When N on O's site in LaTa3O9 in Pnma (site 8d at 0.03 0.03 0.16) is calculated with r²SCAN with HSE06 band edges, the (+3/+2) level relative to the valence band maximum is 0.93 eV and the (+3/+2) level's depth below the conduction band minimum is 3.37 eV. We ran DFT-HSE06 on an yttrium vacancy in monoclinic Y4Ga2O9 in P2_1/c (4e site (0.41, 0.63, 0.06)) (remark: further charges may be stable) and found that its (-1/-3) level relative to the valence band maximum is 1.59 eV and its (-1/-3) level's depth below the conduction band minimum is 3.75 eV. We ran DFT-HSE06 on a lithium substitutional on strontium in rhombohedral ordered Sr0.5Ca0.5F2 in R-3m (remark: further charges may be stable) and found that its (0/-1) level relative to the valence band maximum is 1.46 eV and its (0/-1) level's depth below the conduction band minimum is 7.58 eV. When a fluorine substitutional on oxygen in collinsite (Ca2Mg(PO4)2·2H2O) (2i site at (0.07, 0.95, 0.28)) is calculated with r²SCAN with HSE06 band edges, the (+1/-1) level relative to the valence band maximum is 4.39 eV and the (+1/-1) level's depth below the conduction band minimum is 3.09 eV. We ran r²SCAN with HSE06 band edges on Ba on Cu's site in BaCu6Ge2S8 in Pbcm (site 8e at 0.44 0.59 0.55) and found that its (+1/-1) level relative to the valence band maximum is 1.63 eV and its (+1/-1) level's depth below the conduction band minimum is 0.46 eV. We ran DFT-HSE06 on interstitial Ag in MgO in Fm-3m and found that its (0/-1) level relative to the valence band maximum is 6.29 eV and its (0/-1) level's depth below the conduction band minimum is 0.25 eV. When a nitrogen substitutional on oxygen in rhombohedral Ba2SrWO6 in R-3 is calculated with DD-RSH-CAM (remark: further charges may be stable), the (+3/+2) level relative to the valence band maximum is 1.80 eV, the (+3/+2) level's depth below the conduction band minimum is 3.95 eV, the (+2/+1) level relative to the valence band maximum is 2.93 eV, the (+2/+1) level's depth below the conduction band minimum is 2.82 eV, the (+1/-1) level relative to the valence band maximum is 3.04 eV and the (+1/-1) level's depth below the conduction band minimum is 2.71 eV. When an arsenic substitutional on chromium in chromatite (calcium chromate(VI)) is calculated with r²SCAN with HSE06 band edges (remark: further charges may be stable), the (0/-1) level relative to the valence band maximum is 1.88 eV and the (0/-1) level's depth below the conduction band minimum is 1.81 eV. When S vacancy in LiAg2PS4 in I-42m is calculated with r²SCAN with HSE06 band edges, the (+2/+1) level relative to the valence band maximum is 0.29 eV, the (+2/+1) level's depth below the conduction band minimum is 2.48 eV, the (+1/0) level relative to the valence band maximum is 0.57 eV and the (+1/0) level's depth below the conduction band minimum is 2.19 eV. When a phosphorus substitutional on selenium in β-indium(II) selenide is calculated with r²SCAN+rVV10 with HSE06 band edges, the (0/-1) level relative to the valence band maximum is 0.23 eV and the (0/-1) level's depth below the conduction band minimum is 0.97 eV. When Sr vacancy in rock-salt SrS in Fm-3m is calculated with r²SCAN+rVV10 with HSE06 band edges, the (-1/-2) level relative to the valence band maximum is 1.13 eV and the (-1/-2) level's depth below the conduction band minimum is 2.31 eV. When Zn on Ga's site next to a vacancy of Ga in InGaZnO4 in P2/m (an ordered alloy) is calculated with PBE0 (remark: the host may rearrange around Zn_Ga–v_Ga(0); the host may rearrange around Zn_Ga–v_Ga(-1)), the (0/-1) level relative to the valence band maximum is 1.96 eV. We ran DD-RSH-CAM on a hydrogen interstitial defect in cubic Er2MgSe4 in Fd-3m (remark: 4f levels left out) and found that its (+1/-1) level relative to the valence band maximum is 1.81 eV and its (+1/-1) level's depth below the conduction band minimum is 0.82 eV. We ran DD-RSH-CAM on an indium substitutional on tin in orthorhombic HfSnS3 in Pnma and found that its (+1/0) level relative to the valence band maximum is 0.70 eV, its (+1/0) level's depth below the conduction band minimum is 1.12 eV, its (0/-1) level relative to the valence band maximum is 0.86 eV and its (0/-1) level's depth below the conduction band minimum is 0.96 eV. We ran DFT-r2SCAN on In on Cd's site next to a vacancy of Te in zinc-blende CdTe in F-43m and found that its (+3/+1) level relative to the valence band maximum is 0.07 eV and its (+1/-1) level relative to the valence band maximum is 1.11 eV. When an oxygen vacancy in tetragonal Ag2GaBO4 in I-4 is calculated with DFT-HSE06 (remark: further charges may be stable), the (+2/0) level relative to the valence band maximum is 1.33 eV and the (+2/0) level's depth below the conduction band minimum is 0.74 eV. When a zirconium substitutional on lanthanum in tetragonal La2Pd2O5 in P4_2/m is calculated with DD-RSH-CAM (remark: further charges may be stable), the (+1/0) level relative to the valence band maximum is 2.66 eV and the (+1/0) level's depth below the conduction band minimum is 1.10 eV. When a gallium antisite on the arsenic site in zinc-blende gallium monoarsenide is calculated with DFT-r2SCAN, the (+1/0) level relative to the valence band maximum is 0.00 eV, the (0/-1) level relative to the valence band maximum is 0.26 eV and the (-1/-2) level relative to the valence band maximum is 0.53 eV. We ran DFT-HSE06 on a sulfur vacancy in monoclinic Zn4(P2S6)3 in C2/m (4i site at (0.4, 0, 0.12)) (remark: further charges may be stable; From another starting structure this defect rearranged the whole cell, so a lower form exists, its energies are upper limits, and its levels may be wrong) and found that its (0/-2) level relative to the valence band maximum is 2.32 eV and its (0/-2) level's depth below the conduction band minimum is 0.45 eV. We ran DFT-HSE06 on Sb vacancy in GaAl4Sb5 in Imm2 (site 2b at 0 0.5 0.75) (remark: further charges may be stable) and found that its (+3/+1) level relative to the valence band maximum is 0.03 eV, its (+3/+1) level's depth below the conduction band minimum is 1.57 eV, its (+1/-1) level relative to the valence band maximum is 0.77 eV, its (+1/-1) level's depth below the conduction band minimum is 0.83 eV, its (-1/-3) level relative to the valence band maximum is 1.02 eV and its (-1/-3) level's depth below the conduction band minimum is 0.58 eV. We ran PBE0 on a tungsten substitutional on hafnium adjacent to a hafnium vacancy in monoclinic hafnium(IV) oxide (remark: the host may rearrange around W_Hf–v_Hf(+1); W_Hf–v_Hf can rearrange into a lower defect) and found that its (+1/-2) level relative to the valence band maximum is 1.93 eV. When Ge on P's site in Sr3P14 in P21/c (site 4e at 0.38 0.71 0.73) is calculated with DD-RSH-CAM, the (+1/-1) level relative to the valence band maximum is 1.00 eV and the (+1/-1) level's depth below the conduction band minimum is 1.75 eV. When a selenium substitutional on arsenic in anorpiment (arsenious sulfide) (2i site at (0.06, 0.14, 0.33)) is calculated with r²SCAN+rVV10 with HSE06 band edges, the (+1/0) level relative to the valence band maximum is 1.04 eV, the (+1/0) level's depth below the conduction band minimum is 1.60 eV, the (0/-1) level relative to the valence band maximum is 1.24 eV and the (0/-1) level's depth below the conduction band minimum is 1.40 eV. We ran r²SCAN with HSE06 band edges on a fluorine substitutional on oxygen in orthorhombic BaNdGaO4 in P2_12_12_1 (4a (0.24, 0.45, 0.3)) (remark: further charges may be stable; 4f levels left out) and found that its (+1/-1) level relative to the valence band maximum is 4.20 eV and its (+1/-1) level's depth below the conduction band minimum is 1.28 eV. We ran DFT-HSE06 on a tungsten substitutional on tantalum in cubic barium indium tantalate in Fm-3m and found that its (+1/0) level relative to the valence band maximum is 3.76 eV, its (+1/0) level's depth below the conduction band minimum is 2.12 eV, its (0/-1) level relative to the valence band maximum is 4.35 eV and its (0/-1) level's depth below the conduction band minimum is 1.53 eV. We ran r²SCAN with HSE06 band edges on a gallium substitutional on germanium in zinc-blende Ge0.5Si0.5 in F-43m and found that its (0/-1) level relative to the valence band maximum is 0.03 eV and its (0/-1) level's depth below the conduction band minimum is 1.07 eV. We ran r²SCAN with HSE06 band edges on a titanium vacancy in lithium niobate-type magnesium titanium trioxide (remark: further charges may be stable) and found that its (+4/+3) level relative to the valence band maximum is 0.89 eV, its (+4/+3) level's depth below the conduction band minimum is 4.22 eV, its (+3/+1) level relative to the valence band maximum is 1.07 eV, its (+3/+1) level's depth below the conduction band minimum is 4.04 eV, its (+1/0) level relative to the valence band maximum is 1.87 eV and its (+1/0) level's depth below the conduction band minimum is 3.24 eV. When a native antimony interstitial in monoclinic GaAl2Sb3 in Cc is calculated with DFT-HSE06, the (+1/0) level relative to the valence band maximum is 0.34 eV, the (+1/0) level's depth below the conduction band minimum is 1.25 eV, the (0/-1) level relative to the valence band maximum is 0.69 eV and the (0/-1) level's depth below the conduction band minimum is 0.89 eV. When a calcium substitutional on yttrium adjacent to an yttrium vacancy in cubic yttrium sesquioxide is calculated with PBE0 (remark: Ca_Y–v_Y(+2) can rearrange into a lower defect; the host may rearrange around Ca_Y–v_Y(+2); the host may rearrange around Ca_Y–v_Y(+1)), the (+2/+1) level relative to the valence band maximum is 0.71 eV. We ran r²SCAN+rVV10 with HSE06 band edges on a hydrogen vacancy in triclinic C18H15CrNO3 in P-1 (2i site at (0.18, 0.81, 0.85)) (remark: further charges may be stable) and found that its (0/-1) level relative to the valence band maximum is 3.20 eV and its (0/-1) level's depth below the conduction band minimum is 0.77 eV. We ran r²SCAN with HSE06 band edges on a phosphorus vacancy in tetragonal ordered Ga0.75Al0.25P in I-42m (remark: further charges may be stable) and found that its (-1/-2) level relative to the valence band maximum is 2.17 eV, its (-1/-2) level's depth below the conduction band minimum is 0.11 eV, its (-2/-3) level relative to the valence band maximum is 2.21 eV and its (-2/-3) level's depth below the conduction band minimum is 0.07 eV. We ran r²SCAN with HSE06 band edges on a sulfur vacancy in monoclinic discandium trisulfide in C2/m (4i site at (0.26, 0, 0.76)) (remark: further charges may be stable) and found that its (+2/+1) level relative to the valence band maximum is 1.86 eV, its (+2/+1) level's depth below the conduction band minimum is 0.06 eV, its (+1/0) level relative to the valence band maximum is 1.90 eV and its (+1/0) level's depth below the conduction band minimum is 0.01 eV.